Simulation summary

## reaction 2 MoOCl4(g) + 7 SiH2Cl2(g) → MoSi2(s) + MoO2Cl2(g) + 5 SiCl4(g) + 7 H2(g)
ωB97M-V with measured sublimation enthalpies and rev-vdW-DF2's formation energy of the solid results
remark: this method missed its lab check
reaction enthalpy at 298 K: -7.89 eV